Simulation summary

Formula & Space group & Case & Functional & Result \\
\hline
Mg2Cr8Pd9Pt4Cu & P4/mmm & - & r2SCANh & largest atomic moment 3.48 μB; magnetisation 0.00 T; lead of parallel spins over the best other order -313 meV per magnetic atom \\
NaZr2N3 & P63/mmc & - & r2SCAN meta-GGA & density 5.27 g/cm³; energy above competing phases 9 meV/atom; cohesive energy 6.06 eV/atom \\
(100) ordered Mg0.5Zn0.5O surface & Pmmn & - & r2SCAN meta-GGA & surface energy 1.0 J/m2 \\
Ca3PbSe4 & I4/mmm & neutral Se vacancy & r2SCAN+rVV10 & change of the net moment by a vacancy 0.00 μB \\
RbInMo8O16 & P-1 & - & r2SCAN meta-GGA & net moment 0.0 μB/atom \\
Mn2ZnB2 & Cmmm & double counting: fixed, kelvin: 600 & r2SCAN+DMFT at 600 K with a fixed double counting & magnetic ions' share of the states at the poorer edge of the gap by DMFT, taken as 0 if there is no gap or a wide band sets it 0.00 % \\
InAl2Sb3 & P3m1 & - & r2SCAN+rVV10 & shear modulus 28 GPa; Young's modulus 72 GPa \\
BaHf2N3 & P-3m1 & - & DFT (PBEsol) & energy of formation -1.6 eV/atom \\